HSE06 predicts that an In atom occupying a Ga lattice site neighboring a S atom occupying an O lattice site in β-gallium oxide (C2/m) (charge +1, spin 1/2, on the O site with 3 Ga at a mean 1.91 Å and the Ga site with 6 O at a mean 2.00 Å, about C1 symmetry, nucleus: Ga with 5 O at 1.93 to 2.08 Å and 1 S at 2.34 Å, 2.34 Å from the atom with the most spin) (remark: this charge is never the stable one; the isotropic part lacks core polarization) has an isotropic ⁶⁹Ga hyperfine coupling a of -28.3 MHz and an axial ⁶⁹Ga hyperfine coupling b (A∥ = a + 2b) of 0.43 MHz. DD-PBE0 on HSE06 geometries predicts that a S atom occupying a N lattice site neighboring a N monovacancy in GaN (gallium nitride) (charge +1, spin 1/2, about C1 symmetry, nucleus: Ga with 4 N at 1.94 to 1.95 Å, 5.46 Å from the atom with the most spin) (remark: the isotropic part lacks core polarization) has an isotropic ⁶⁹Ga hyperfine coupling a of 48.3 MHz and an axial ⁶⁹Ga hyperfine coupling b (A∥ = a + 2b) of 2.02 MHz.